Simulation summary

[r2SCAN, from the Fermi surface] iron platinum germanide Fe₂PtGe (#216): mean plasma frequency = 5.68 eV
[r2SCAN, from the Fermi surface] Mn₂AuHg intermetallic (#225): mean plasma frequency = 5.66 eV
[r2SCAN, from the Fermi surface] ScOs intermetallic (#221): mean plasma frequency = 8.16 eV
[r2SCAN, from the Fermi surface] calcium manganese nickel germanide CaMnNiGe₂ (#129): mean plasma frequency = 3.31 eV
[r2SCAN, from the Fermi surface] scandium aluminum carbide ScAlC (#63): mean plasma frequency = 2.63 eV
[r2SCAN, from the Fermi surface] zirconium nickel antimonide Zr₅NiSb₃ (#193): mean plasma frequency = 3.14 eV
[r2SCAN, from the Fermi surface] B2 ScZn: mean plasma frequency = 4.78 eV
[r2SCAN+rVV10, from the Fermi surface] Y4C4I3 (C2/m): mean plasma frequency = 2.87 eV
[r2SCAN, from the Fermi surface] yttrium palladium germanide YPdGe₂ (#71): mean plasma frequency = 3.67 eV
[r2SCAN, from the Fermi surface] Fe3PdN (Pm-3m): mean plasma frequency = 3.47 eV
[PBEsol, from the Fermi surface] Sc3Zr (P63/mmc): mean plasma frequency = 2.93 eV
[r2SCAN, from the Fermi surface] tantalum niobium oxide TaNb₂O₃ (#189): mean plasma frequency = 5.09 eV
[r2SCAN+rVV10, from the Fermi surface] TaNbSe4S2 (Pm): mean plasma frequency = 4.82 eV
[r2SCAN, from the Fermi surface] zirconium technetium germanide Zr₃Tc₂Ge₃ (#63): mean plasma frequency = 1.81 eV
[r2SCAN, from the Fermi surface] Nb4NiGa (P4/mcc): mean plasma frequency = 2.44 eV
[r2SCAN+rVV10, from the Fermi surface] potassium barium nickel phosphide K₂BaNi₂P₂ (#12): mean plasma frequency = 2.41 eV